First-principles data

| compound | space group | system | method | remark | result |
|---|---|---|---|---|---|
| monoclinic ZrNi₅Zn₇ | C2 | neutral vacancy on the zinc sublattice (next to 5 Ni, 8 Zn and 1 Zr), 26-atom simulation cell | hybrid DFT (HSE06) | - | electronic DOS in a window of about ±0.4 eV centered on the Fermi energy 0.404 states/eV per atom |
| orthorhombic Ba₂TiRuO₆ | Cmmm | cesium dopant on a barium site, 1 out of 6 | DFT (PBEsol) | doubtful: it relaxed to a cell whose proportions differ from the given one's by over 8% | electronic DOS in a window of about ±0.4 eV centered on the Fermi energy 0.331 states/eV per atom; spin polarisation of the electronic states near the Fermi level 1.60 %; total magnetic moment per cell 0.885 μ_B; maximum local spin moment 0.555 μ_B |
| Ti4MnAu3 | P4/mmm | Zr substituting for Ti (13-fold site), 25% Zr | r2SCAN+SOC | - | electronic DOS in a window of about ±0.4 eV centered on the Fermi energy 0.766 states/eV per atom; total magnetic moment per cell 1.968 μ_B; maximum local spin moment 0.772 μ_B; maximum absolute m_orb over all atomic sites 0.007 μ_B |
| hexagonal Fe₃Sn | P6₃/mmc | silicon dopant on a tin site, 1 out of 6 | DFT (PBEsol) | - | electronic DOS in a window of about ±0.4 eV centered on the Fermi energy 0.807 states/eV per atom; spin polarisation of the electronic states near the Fermi level -29.47 %; total magnetic moment per cell 38.54 μ_B; maximum local spin moment 2.205 μ_B |
| fcc Pd | - | lithium at a substitutional site, 1 out of 27 | r2SCAN+SOC | - | electronic DOS in a window of about ±0.4 eV centered on the Fermi energy 1.546 states/eV per atom |
| tetragonal HfTa₅C₆ | P4/mmm | chlorine dopant on a carbon site (site 3 of 4), 1 out of 24 | DFT (LDA) | - | electronic DOS in a window of about ±0.4 eV centered on the Fermi energy 0.300 states/eV per atom |
| tetragonal RuIn₂ | P4/mmm | neutral indium-on-ruthenium antisite, 24-atom simulation cell | AM05 | - | electronic DOS in a window of about ±0.4 eV centered on the Fermi energy 0.442 states/eV per atom |
| Ti2FeIr2CuAl2 | P-4m2 | Au substituting for Cu, 1 in 4 | r2SCAN+rVV10 | - | electronic DOS in a window of about ±0.4 eV centered on the Fermi energy 0.459 states/eV per atom; spin polarisation of the electronic states near the Fermi level 23.69 %; total magnetic moment per cell 3.406 μ_B; maximum local spin moment 1.581 μ_B |
| orthorhombic Au₄Ag₃Bi | Pmma | neutral vacancy on the silver sublattice (site 3 of 3), 32-atom simulation cell | hybrid DFT (HSE06) | doubtful | electronic DOS in a window of about ±0.4 eV centered on the Fermi energy 0.236 states/eV per atom |
| 1T-NbS₂ | P-3m1 | - | DFT (r2SCAN) | - | electronic DOS in a window of about ±0.4 eV centered on the Fermi energy 0.519 states/eV per atom |
| tetragonal Hf₄AlP | I422 | zirconium dopant on a hafnium site, 1 out of 16 | WC | - | electronic DOS in a window of about ±0.4 eV centered on the Fermi energy 0.514 states/eV per atom |
| TiRhCu2 | I4/mmm | Sc substituting for Ti, 1 in 9 | DFT (PBEsol) | - | electronic DOS in a window of about ±0.4 eV centered on the Fermi energy 0.382 states/eV per atom |